DFT results

We ran ωB97M-V//ωB97X-D3(BJ) on the gas-phase ligand exchange Mo(N(CH3)2)4 + BH3 → MoH(N(CH3)2)3 + BH2N(CH3)2 (remark: not checked against measurements) and found that its enthalpy of the transition state at 298 K relative to the separated reactants for step 2 of 2 on the triplet pathway is -86.7 kJ/mol. When gas-phase silyl group transfer between PtCl₂(CO)₂ and SiH₂Cl₂ producing Pt(SiHCl₂)Cl(CO)₂ and HCl is calculated with r2SCAN-D4//ωB97X-D3(BJ) (remark: not checked against measurements; a lower saddle may exist), the enthalpy change at 298 K from the separated reactants to the singlet activated complex of step 1 of 2 is 109.8 kJ/mol. We ran r2SCAN-D4//ωB97X-D3(BJ) on the gas-phase oxidative addition Pt(PF3)3 + H2 → PtH2(PF3)3 (remark: the same calculation in ωB97M-V missed its lab check on activation energies; part of the path wasn't followed, so the barrier may be higher) and found that its enthalpy change at 298 K from the separated reactants to the singlet activated complex of step 2 of 2 is 13.7 kJ/mol. When the homogeneous gas reaction MoO$_2$Br$_2$ + SiH$_2$ → MoO$_2$(SiH$_2$Br)Br (bond insertion) is calculated with PW6B95-D3(BJ)//ωB97X-D3(BJ) (remark: the same calculation in ωB97M-V missed its lab check on activation energies), the enthalpy change at 298 K from the separated reactants to the singlet activated complex of step 2 of 2 is -171.9 kJ/mol. We ran r2SCAN-D4//ωB97X-D3(BJ) on the gas-phase ligand exchange NbCl5 + Al(C2H5)3 → Nb(C2H5)Cl4 + Al(C2H5)2Cl (remark: not checked against measurements) and found that its enthalpy change at 298 K from the separated reactants to the singlet activated complex of step 2 of 2 is -64.2 kJ/mol. We ran r2SCAN-D4//ωB97X-D3(BJ) on the gas-phase reaction HN(CH3)2 + Si(OCH3)(OSiH3)3 → CH3OH + Si(OSiH3)3(N(CH3)2) (second reactant: a molecular model of a methoxy group; surface modeled: silica) (remark: not checked against measurements) and found that its enthalpy change at 298 K from the separated reactants to the singlet activated complex of step 1 of 2 is 82.8 kJ/mol. When the gas-phase reaction Zr(N(CH3)2)4 + cyclo[OSiH2OSiH2] → Zr(OSiH2OSiH2N(CH3)2)(N(CH3)2)3 (second reactant: a molecular model of a siloxane ring of two Si; surface modeled: silica) is calculated with PBE0-D3(BJ)//ωB97X-D3(BJ) (remark: not checked against measurements), the enthalpy change at 298 K from the separated reactants to the singlet activated complex of step 2 of 2 is -124.2 kJ/mol. When the gas-phase reaction Hf(CH3O)3Cp + Si(NH2)4 → Hf(CH3O)3(NH2) + Si(NH2)3(cyclo[CHCHCHCHCH]) (second reactant: a molecular model of an amino group; surface modeled: silicon nitride) is calculated with PBE0-D3(BJ)//ωB97X-D3(BJ) (remark: not checked against measurements; another of the model's groups binds in the highest saddle, which may lie too low), the enthalpy change at 298 K from the separated reactants to the singlet activated complex of step 2 of 2 is 85.9 kJ/mol. When the gas-phase silylation Ru(MeCp)2 + SiH4 → Ru(MeCp)(SiH3) + MeCpH (MeCpH: 1-methylcyclopentadiene) is calculated with PW6B95-D3(BJ)//ωB97X-D3(BJ) (remark: not checked against measurements), the enthalpy change at 298 K from the separated reactants to the singlet activated complex of step 1 of 2 is 141.4 kJ/mol. When the gas-phase oxidative addition MoCl4 + H2 → MoH2Cl4 is calculated with ωB97M-V//ωB97X-D3(BJ) (remark: this method missed its lab check on activation energies; part of the path wasn't followed, so the barrier may be higher), the ΔH‡(298 K) from separated reactants on the singlet surface is 212.3 kJ/mol. When the gas-phase ligand exchange Ru(MeCp)2 + AlH3 → RuH(MeCp) + AlH2(MeCp) is calculated with PBE0-D3(BJ)//ωB97X-D3(BJ) (remark: not checked against measurements), the enthalpy change at 298 K from the separated reactants to the singlet activated complex of step 1 of 2 is 59.5 kJ/mol. We ran PW6B95-D3(BJ)//ωB97X-D3(BJ) on the gas-phase ligand exchange Ir(MeCp)(chd) + Al(CH3)3 → Ir(CH3)(chd) + Al(MeCp)(CH3)2 (chd: 1,3-cyclohexadiene) (remark: not checked against measurements) and found that its enthalpy change at 298 K from the separated reactants to the singlet activated complex of step 1 of 2 is 73.3 kJ/mol. When the gas-phase protolysis Ru(CH3)Cp(CO)2 + HCl → RuCpCl(CO)2 + CH4 is calculated with PW6B95-D3(BJ)//ωB97X-D3(BJ) (remark: the same calculation in ωB97M-V missed its lab check on activation energies; one step's saddle wasn't found in DFT), the enthalpy change at 298 K from the separated reactants to the singlet activated complex of step 1 of 2 is 83.0 kJ/mol. We ran PBE0-D3(BJ)//ωB97X-D3(BJ) on the gas-phase oxidative addition RhCl(CO)2 + SiH4 → RhH(SiH3)Cl(CO)2 (remark: the same calculation in ωB97M-V missed its lab check on activation energies; a lower saddle may exist) and found that its enthalpy change at 298 K from the separated reactants to the singlet activated complex of step 2 of 2 is -66.7 kJ/mol. We ran r2SCAN-D4//ωB97X-D3(BJ) on the gas-phase silylation Rh(cod)Cp + SiH4 → Rh(SiH3)(cod) + CpH (cod: 1,5-cyclooctadiene) (remark: not checked against measurements; one step's saddle wasn't found in DFT) and found that its enthalpy change at 298 K from the separated reactants to the singlet activated complex of step 2 of 2 is 115.2 kJ/mol. We ran ωB97M-V//ωB97X-D3(BJ) on the gas-phase protolysis Pt(CH3)3Cp + HCl → Pt(CH3)2CpCl + CH4 (remark: this method missed its lab check on activation energies) and found that its enthalpy change at 298 K from the separated reactants to the singlet activated complex of step 2 of 2 is 117.7 kJ/mol. When the gas-phase ligand exchange Ir(acac)(CO)2 + AlCl3 → IrCl(CO)2 + Al(acac)Cl2 (acac: acetylacetonate) is calculated with ωB97M-V//ωB97X-D3(BJ) (remark: not checked against measurements), the enthalpy change at 298 K from the separated reactants to the singlet activated complex of step 1 of 2 is -90.7 kJ/mol. We ran r2SCAN-D4//ωB97X-D3(BJ) on the gas-phase formation of RhI(CO)$_2$ and CH$_3$CHCH$_2$ from Rh(CH$_2$CHCH$_2$)(CO)$_2$ and HI by protonolysis (remark: the same calculation in ωB97M-V missed its lab check on activation energies) and found that its enthalpy change at 298 K from the separated reactants to the singlet activated complex of step 1 of 2 is 2.6 kJ/mol. We ran PBE0-D3(BJ)//ωB97X-D3(BJ) on the gas-phase ligand exchange Rh(MeCp)(chd) + AlH3 → RhH(chd) + AlH2(MeCp) (chd: 1,3-cyclohexadiene) (remark: not checked against measurements; one step's saddle wasn't found in DFT) and found that its enthalpy change at 298 K from the separated reactants to the singlet activated complex of step 1 of 2 is 1.2 kJ/mol. When the gas-phase oxidative addition Ir(MeCp) + CH4 → IrH(MeCp)(CH3) is calculated with PW6B95-D3(BJ)//ωB97X-D3(BJ) (remark: the same calculation in ωB97M-V missed its lab check on activation energies; a lower saddle may exist; one step's saddle wasn't found in DFT; strong spin-orbit coupling is left out), the enthalpy change at 298 K from the separated reactants to the singlet activated complex of step 2 of 2 is -44.4 kJ/mol. We ran r2SCAN-D4//ωB97X-D3(BJ) on the gas-phase oxygen transfer Ir(acac)(CO)2 + N2O → IrO(acac)(CO)2 + N2 (acac: acetylacetonate) (remark: the same calculation in ωB97M-V missed its lab check on activation energies) and found that its enthalpy change at 298 K from the separated reactants to the singlet activated complex of step 1 of 2 is 157.1 kJ/mol. When the homogeneous gas reaction in which MoO$_2$Br$_2$ and BCl$_3$ swap ligands to yield MoO$_2$BrCl and BBrCl$_2$ is calculated with r2SCAN-D4//ωB97X-D3(BJ) (remark: not checked against measurements), the enthalpy change at 298 K from the separated reactants to the singlet activated complex of step 1 of 2 is 40.9 kJ/mol. We ran r2SCAN-D4//ωB97X-D3(BJ) on the oxidative addition reaction Ru(CO)$_3$ + H$_2$ → RuH$_2$(CO)$_3$ in the gas phase (remark: the same calculation in ωB97M-V missed its lab check on activation energies) and found that its enthalpy change at 298 K from the separated reactants to the singlet activated complex of step 2 of 2 is -71.2 kJ/mol. We ran PBE0-D3(BJ)//ωB97X-D3(BJ) on the gas-phase reaction between RhCl(PF₃)₂ and atomic H yielding Rh(PF₃)₂ and HCl by abstraction (remark: the same calculation in ωB97M-V missed its lab check on activation energies; the saddle lies below the separated products; part of the path wasn't followed, so the barrier may be higher) and found that its transition-state enthalpy at 298 K (relative to the separated reactants, doublet path) is -128.9 kJ/mol. When the gas-phase ligand exchange Ru(C2H5)Cp(CO)2 + AlCl3 → Ru(C2H5)Cl(CO)2 + AlCpCl2 is calculated with PW6B95-D3(BJ)//ωB97X-D3(BJ) (remark: not checked against measurements), the enthalpy change at 298 K from the separated reactants to the singlet activated complex of step 1 of 2 is 34.8 kJ/mol. We ran PBE0-D3(BJ)//ωB97X-D3(BJ) on the gas-phase ligand exchange Ir(hfac)(CO)2 + AlH3 → IrH(CO)2 + AlH2(hfac) (hfac: hexafluoroacetylacetonate) (remark: not checked against measurements) and found that its enthalpy change at 298 K from the separated reactants to the singlet activated complex of step 1 of 2 is -26.3 kJ/mol. When the gas-phase oxidative addition IrCp(CO) + SiH4 → IrH(SiH3)Cp(CO) is calculated with PBE0-D3(BJ)//ωB97X-D3(BJ) (remark: the same calculation in ωB97M-V missed its lab check on activation energies; part of the path wasn't followed, so the barrier may be higher; strong spin-orbit coupling is left out), the transition-state enthalpy at 298 K (relative to the separated reactants, triplet path) is -10.9 kJ/mol.